First-principles data

compound, case, functional, remark, minimum Ti–O bond length [Å], Ti-O bond length (max) [Å], length of the Ti-Cl bond to the adsorbed species [Å]
bare anatase-phase TiO2 (101) substrate, "surface Ti atom (bonded to 5 O, and to Cl of the adsorbate; 0.8 Å below the adsorbate-free surface's top heavy atom) beside intact adsorbed SiMe3Cl, coverage = 0.86/nm2", r2SCAN+rVV10, "at best metastable, as a reacted form is lower", 1.81, 2.05, 2.78